The (01-12) surface of Sc2SeS (R3m) was studied in RPBE, where its adsorption energy of whole N2 in RPBE equals -1.37 eV. Pt2Al (I4/mmm) was studied in r²SCAN, where its net moment equals 0.00 μB/atom.